DFT results

Crystal & Case & Theory & Remark & Result \\
\hline
amorphous multicomponent oxide with In, Ga and Zn cations in a mole ratio of 1:3:6 & In atom (neighbours O at 2.17, 2.17, 2.19, 2.21, 2.21 and 2.25 Å; nearest metal Zn at 2.96 Å; 7.25 Å from the defect) at an O vacancy (charge +1; the missing O was bonded to 2 Ga and 1 Zn; nearest metals Ga at 1.8 Å, Zn at 2.2 Å, Ga at 2.3 Å, Zn at 3.1 Å and Ga at 3.1 Å) & LAK on r2SCAN geometries & a learned potential made the glass; it may ionize in a larger cell; this form is never the stable one in HSE06 & N_s↑ − N_s↓ in the atom's PAW sphere 0.001 electrons; n_p↑ − n_p↓ within the atomic PAW sphere 0.000 electrons; d spin density integrated over the atom's PAW sphere 0.000 electrons \\
amorphous Ga-Zn oxide (Ga:Zn = 2:1) & Zn atom (neighbours O at 1.96, 1.99, 2.08 and 2.32 Å; nearest metal Ga at 2.78 Å; 1.64 Å from the defect) at an O vacancy (charge +1; the missing O was bonded to 2 Ga and 1 Zn; nearest metals Zn at 1.6 Å, Ga at 1.7 Å, Ga at 2.7 Å, Ga at 3.2 Å and Ga at 3.5 Å) & LAK on r2SCAN geometries & a learned potential made the glass; this form is never the stable one in HSE06 & N_s↑ − N_s↓ in the atom's PAW sphere 0.028 electrons; n_p↑ − n_p↓ within the atomic PAW sphere 0.039 electrons; d spin density integrated over the atom's PAW sphere 0.013 electrons \\
gallium zinc oxide (amorphous, 5 Ga per 1 Zn) & O atom (neighbours Ga at 1.81 Å (which has 4 O), Ga at 1.90 Å (3 O), Ga at 1.97 Å (5 O); 3.77 Å from the defect) at an O vacancy holding one H (charge 0; as H on metal; the missing O was bonded to 3 Ga; nearest metals Ga at 1.8 Å, Ga at 1.9 Å, Ga at 2.8 Å, Ga at 2.9 Å and Zn at 3.4 Å) & HSE06 on r2SCAN geometries & a learned potential made the glass; the structure isn't a minimum in HSE06; this form is never the stable one in HSE06 & N_s↑ − N_s↓ in the atom's PAW sphere 0.010 electrons; n_p↑ − n_p↓ within the atomic PAW sphere 0.077 electrons \\
amorphous In-Ga-Zn oxide (In:Ga:Zn = 4:2:3) & In atom (neighbours O at 2.06, 2.13, 2.20, 2.26 and 2.33 Å; nearest metal Zn at 3.05 Å; 2.18 Å from the defect) with the most spin in its sphere at an O vacancy (charge +1; the missing O was bonded to 4 In; nearest metals In at 2.2 Å, In at 2.3 Å, In at 2.4 Å, In at 2.5 Å and In at 3.2 Å) & LAK on r2SCAN geometries & a learned potential made the glass; it may ionize in a larger cell; this form is never the stable one in HSE06 & N_s↑ − N_s↓ in the atom's PAW sphere 0.041 electrons; n_p↑ − n_p↓ within the atomic PAW sphere 0.021 electrons; d spin density integrated over the atom's PAW sphere 0.004 electrons \\
amorphous multicomponent oxide with In, Ga and Zn cations in a mole ratio of 2:3:1 & In atom (neighbours O at 2.08, 2.13, 2.16, 2.22 and 2.22 Å; nearest metal Zn at 3.22 Å; 2.46 Å from the defect) at an O vacancy (charge +1; the missing O was bonded to 2 In and 1 Ga; nearest metals Ga at 1.8 Å, In at 2.5 Å, In at 2.5 Å, Zn at 2.9 Å and Ga at 3.0 Å) & LAK on r2SCAN geometries & a learned potential made the glass; it may ionize in a larger cell; this form is never the stable one in HSE06 & N_s↑ − N_s↓ in the atom's PAW sphere 0.011 electrons; n_p↑ − n_p↓ within the atomic PAW sphere 0.004 electrons; d spin density integrated over the atom's PAW sphere 0.004 electrons \\
amorphous InGaZnO4 of low density (5.53 g/cm³) & O atom (neighbours Ga at 1.91 Å (which has 4 O), Zn at 1.99 Å (4 O), Zn at 1.99 Å (4 O), Zn at 2.07 Å (4 O); 2.94 Å from the defect) at an O vacancy (charge +1; the missing O was bonded to 1 In, 1 Ga and 1 Zn; nearest metals Ga at 1.7 Å, Zn at 1.9 Å, In at 2.3 Å, Ga at 2.8 Å and Ga at 3.3 Å) & r²SCAN & a learned potential made the glass; this form is never the stable one in HSE06 & N_s↑ − N_s↓ in the atom's PAW sphere 0.005 electrons; n_p↑ − n_p↓ within the atomic PAW sphere 0.055 electrons \\
amorphous multicomponent oxide with In, Ga and Zn cations in a mole ratio of 5:1:3 & Ga atom (neighbours O at 1.80, 1.83 and 1.90 Å; H at 1.68 Å; nearest metal Zn at 3.16 Å; 1.68 Å from the defect) at an O vacancy holding one H (charge 0; as H on metal; the missing O was bonded to 2 In, 1 Ga and 1 Zn; nearest metals Ga at 2.0 Å, In at 2.1 Å, In at 2.2 Å, Zn at 2.4 Å and In at 3.4 Å) & LAK on r2SCAN geometries & a learned potential made the glass; this form is never the stable one in HSE06 & N_s↑ − N_s↓ in the atom's PAW sphere 0.006 electrons; n_p↑ − n_p↓ within the atomic PAW sphere 0.013 electrons; d spin density integrated over the atom's PAW sphere 0.004 electrons \\
amorphous In-Ga-Zn oxide (In:Ga:Zn = 1:3:2) & O atom (neighbours Ga at 1.86 Å (which has 3 O), Ga at 1.90 Å (4 O), In at 2.10 Å (5 O); 2.29 Å from the defect) at an O vacancy (charge +1; the missing O was bonded to 1 In, 1 Ga and 1 Zn; nearest metals Ga at 1.7 Å, Zn at 2.0 Å, In at 2.5 Å, Ga at 3.1 Å and In at 3.4 Å) & LAK on r2SCAN geometries & a learned potential made the glass; this form is never the stable one in HSE06 & N_s↑ − N_s↓ in the atom's PAW sphere 0.007 electrons; n_p↑ − n_p↓ within the atomic PAW sphere 0.047 electrons \\
amorphous multicomponent oxide with In, Ga and Zn cations in a mole ratio of 5:1:6 & In atom (neighbours O at 2.05, 2.06, 2.08 and 2.11 Å; nearest metal Zn at 3.23 Å; 2.56 Å from the defect) at an O vacancy holding two H (charge +1; as two H on metals; the missing O was bonded to 2 In and 1 Ga; nearest metals Ga at 1.7 Å, In at 2.1 Å, Zn at 3.1 Å, In at 3.3 Å and Zn at 3.3 Å) & HSE06 on r2SCAN geometries & a learned potential made the glass; the structure isn't a minimum in HSE06; this form is never the stable one in HSE06 & N_s↑ − N_s↓ in the atom's PAW sphere -0.003 electrons; n_p↑ − n_p↓ within the atomic PAW sphere -0.002 electrons; d spin density integrated over the atom's PAW sphere 0.001 electrons \\
indium gallium oxide (amorphous, 1 In per 1 Ga) & In atom (neighbours O at 2.09, 2.10, 2.11, 2.13, 2.23 and 2.31 Å; nearest metal Ga at 2.99 Å; 2.71 Å from the defect) at interstitial H (charge 0; as H on metal; nearest metals Ga at 1.9 Å, Ga at 2.5 Å, In at 2.7 Å, Ga at 2.7 Å and In at 2.7 Å) & LAK on r2SCAN geometries & a learned potential made the glass; this form is never the stable one in HSE06 & N_s↑ − N_s↓ in the atom's PAW sphere -0.003 electrons; n_p↑ − n_p↓ within the atomic PAW sphere -0.003 electrons; d spin density integrated over the atom's PAW sphere -0.001 electrons \\
amorphous multicomponent oxide with In, Ga and Zn cations in a mole ratio of 2:1:2 & In atom (neighbours O at 2.04, 2.12, 2.13, 2.20 and 2.31 Å; nearest metal Zn at 3.18 Å; 4.33 Å from the defect) at interstitial H (charge 0; as H on metal; nearest metals Zn at 1.7 Å, Zn at 2.0 Å, In at 3.1 Å, Ga at 3.1 Å and Zn at 3.3 Å) & LAK on r2SCAN geometries & a learned potential made the glass; the structure isn't a minimum in HSE06; this form is never the stable one in HSE06 & N_s↑ − N_s↓ in the atom's PAW sphere -0.002 electrons; n_p↑ − n_p↓ within the atomic PAW sphere 0.000 electrons; d spin density integrated over the atom's PAW sphere 0.002 electrons \\
indium zinc oxide (amorphous, 1 In per 5 Zn) & Zn atom (neighbours O at 1.92, 1.96, 2.05 and 2.11 Å; H at 2.23 Å; nearest metal Zn at 2.97 Å; 2.23 Å from the defect) at interstitial H (charge 0; as H on metal; nearest metals Zn at 1.7 Å, Zn at 2.2 Å, Zn at 2.6 Å, In at 2.6 Å and Zn at 2.6 Å) & r²SCAN & a learned potential made the glass; this form is never the stable one in HSE06 & N_s↑ − N_s↓ in the atom's PAW sphere -0.004 electrons; n_p↑ − n_p↓ within the atomic PAW sphere -0.003 electrons; d spin density integrated over the atom's PAW sphere 0.010 electrons \\